Calculated properties

- LiCa6LaTi8O24 [Pm], (100) face: r2SCAN surface energy γ 1.2 J m⁻²
- Lu3BiO6 [Ia-3], (111) face: r2SCAN surface energy γ 0.8 J m⁻²
- VO[BO2F(OH)] [P-1], (110) surface: r2SCAN+U+rVV10 surface energy γ 0.3 J m⁻²
- Ta2Mo16H3Te24 [P-1], (101) face: r2SCAN surface energy γ 0.4 J m⁻²
- Mo6Cu3Zn2Al13 [Pmmm], (301) surface: r2SCAN surface energy γ 2.1 J m⁻²
- Sr4AcAsSe4 [I4/mmm], (112) face: r2SCAN+rVV10 surface energy γ 0.7 J m⁻²
- Ti7CuAl4 [Pm], (101) face: r2SCAN surface energy γ 1.9 J m⁻²
- MnCr2O5 [Cmcm], (100) face: r2SCAN+rVV10 surface energy γ 1.3 J m⁻²
- Ba2TaGaAs4 [I-4], (211) surface: r2SCAN (remark: may be polar) surface energy γ 0.5 J m⁻²
- TlCuZn12S14 [P1], (12-3) face: r2SCAN surface energy γ 0.5 J m⁻²
- Sr3Ca2As3 [P6_3/mcm], (20-21) face: r2SCAN+rVV10 surface energy γ 0.8 J m⁻²
- ZnIn2SnN4 [I-4], (001) face: r2SCAN+rVV10 surface energy γ 2.3 J m⁻²
- Ba2Bi [I4/mmm], (001) surface: r2SCAN+rVV10 surface energy γ 0.4 J m⁻²
- NiGa2O4 [Imma], (001) face: r2SCAN surface energy γ 1.6 J m⁻²
- MgAlTe2I [I-42d], (112) face: r2SCAN+rVV10 (remark: may be polar) surface energy γ 0.5 J m⁻²
- Pt6CuGa [Fm-3m], (211) surface: r2SCAN surface energy γ 1.8 J m⁻²
- Ba3SrSn2RuO10 [Cmmm], (010) surface: r2SCAN surface energy γ 0.6 J m⁻²
- Pd5Cu2Ga [Pbam], (201) face: r2SCAN surface energy γ 1.5 J m⁻²
- MnAuHg [Amm2], (001) surface: r2SCAN surface energy γ 0.5 J m⁻²
- Pb19SnO20 [P4], (101) face: r2SCAN surface energy γ 0.3 J m⁻²
- Zn4PS2Br [Pmn21], (230) surface: r2SCAN surface energy γ 0.4 J m⁻²
- layered LiCoO2 [R-3m], (10-14) face, NM calculation: r2SCAN surface energy γ 1.4 J m⁻²
- W2B [I4/mcm], (001) surface: r2SCAN surface energy γ 3.2 J m⁻²
- Zn3Ge5Re4O6N10 [R3m], (10-11) face: PBEsol (remark: may be polar) surface energy γ 1.7 J m⁻²